{"compound": "anatase TiO2 (I41/amd) with Cl on 3.12% of the O sites (1.8×10²¹ cm⁻³)", "system": "periodic array of neutral dopants, at the undoped r2SCAN lattice, site symmetry m, no spin-orbit coupling", "method": "r²SCAN", "remark": "the same calculation in HSE06 missed its lab check", "computed ΔE_g (undoped host, same electron density, jellium background) [eV]": 0.085, "optical effective mass of the undoped host with the same number of electrons added in a jellium background [m_e]": 1.11, "unscreened ħω_p (undoped host, same electron count, jellium background) [eV]": 1.51}
{"compound": "cubic BN (F-43m) doped with Sn on 1.56% of the B sites (1.3×10²¹ cm⁻³)", "system": "periodic dopants in the neutral charge state, lattice vectors of the r2SCAN-relaxed undoped host, spin-orbit effects omitted", "method": "r²SCAN", "remark": "the same calculation in HSE06 missed its lab check", "computed ΔE_g (undoped host, same electron density, jellium background) [eV]": -0.011, "optical effective mass of the undoped host with the same number of electrons added in a jellium background [m_e]": 0.417, "unscreened ħω_p (undoped host, same electron count, jellium background) [eV]": 2.10}
{"compound": "AlSb:Si (F-43m, [Si] = 1.1×10²¹ cm⁻³, 6.25% of the Sb sublattice)", "system": "non-SOC calculation, ordered array of charge-neutral dopants, undoped r2SCAN+rVV10 cell parameters", "method": "LAK on r²SCAN geometries", "remark": "the same calculation in HSE06 missed its lab check", "computed shift in band-gap energy when the undoped host is given as many holes, balanced by a uniform negative background charge [eV]": 0.028, "m*_h,opt of the undoped host at matched carrier density with jellium compensation [m_e]": 0.449, "unscreened ħω_p (undoped host, same hole concentration in jellium) [eV]": 1.81}
{"compound": "hexagonal InN (P63mc) in which S substitutes for 1.39% of the N (dopant concentration 4.5×10²⁰ cm⁻³)", "system": "periodic dopants in the neutral charge state, lattice vectors of the r2SCAN-relaxed undoped host, spin-orbit effects omitted", "method": "TASK on r²SCAN geometries", "remark": "the same calculation in HSE06 missed its lab check", "computed ΔE_g (undoped host, same electron density, jellium background) [eV]": -0.024, "increase in the absorption threshold energy on adding the same number of electrons to the undoped host in jellium [eV]": 1.263, "optical effective mass of the undoped host with the same number of electrons added in a jellium background [m_e]": 0.307, "unscreened ħω_p (undoped host, same electron count, jellium background) [eV]": 1.41}
{"compound": "cubic SrTiO3 (Pm-3m) doped with Ta on 12.5% of the Ti sites (2.1×10²¹ cm⁻³)", "system": "periodic dopants in the neutral charge state, lattice vectors of the r2SCAN-relaxed undoped host, spin-orbit effects omitted", "method": "TASK on r²SCAN geometries", "remark": "the same calculation in HSE06 missed its lab check; forms that distort the whole host were lower", "computed ΔE_g (undoped host, same electron density, jellium background) [eV]": 0.203, "optical effective mass of the undoped host with the same number of electrons added in a jellium background [m_e]": 0.807, "unscreened ħω_p (undoped host, same electron count, jellium background) [eV]": 1.89}
{"compound": "P-4m2 InAlP2 with 6.8×10²⁰ Si atoms/cm³ occupying 6.25% of the Al positions", "system": "periodically doped ordered alloy, neutral impurities, r2SCAN cell parameters from before doping, excluding SOC", "method": "r²SCAN", "remark": "the same calculation in HSE06 missed its lab check", "computed ΔE_g (undoped host, same electron density, jellium background) [eV]": -0.010}
{"compound": "tetragonal SnO2 (P42/mnm) doped with 5.7×10²⁰ cm⁻³ As (2.08% of the Sn sites)", "system": "periodic dopants in the neutral charge state, lattice vectors of the r2SCAN-relaxed undoped host, spin-orbit effects omitted", "method": "LAK on r²SCAN geometries", "remark": "the same calculation in HSE06 missed its lab check", "computed ΔE_g (undoped host, same electron density, jellium background) [eV]": -0.001, "increase in the absorption threshold energy on adding the same number of electrons to the undoped host in jellium [eV]": 0.991, "optical effective mass of the undoped host with the same number of electrons added in a jellium background [m_e]": 0.350, "unscreened ħω_p (undoped host, same electron count, jellium background) [eV]": 1.50}
{"compound": "Si3Ge (P-4m2) with Be on 2.08% of the Si sites (7.5×10²⁰ cm⁻³)", "system": "ordered alloy, periodic array of neutral dopants, site beside 2 Si and 2 Ge, at the undoped r2SCAN lattice, site symmetry mm2, no spin-orbit coupling", "method": "HSE06 on r²SCAN geometries", "remark": "this method missed its lab check; another form is close in energy, and other methods may prefer it", "computed shift in band-gap energy when the undoped host is given as many holes, balanced by a uniform negative background charge [eV]": -0.019, "m*_h,opt of the undoped host at matched carrier density with jellium compensation [m_e]": 0.371, "unscreened ħω_p (undoped host, same hole concentration in jellium) [eV]": 2.37}